Calculated properties

A pair made of a Mn atom occupying a Ga lattice site and a B atom occupying a Ga lattice site (Mn(Ga)–B(Ga)) in GaN (charge +2, spin 1, about Cs symmetry, nucleus: Ga with 4 N at 1.93 to 2.02 Å, 3.2 Å from the atom with the most spin, mean of 2 alike) was studied in hybrid DFT (HSE06) (remark: the isotropic part lacks core polarization), where its isotropic hyperfine parameter a(⁶⁹Ga) equals 20.5 MHz and its anisotropic part (A∥ − a_iso)/2 of the ⁶⁹Ga hyperfine interaction equals 1.51 MHz.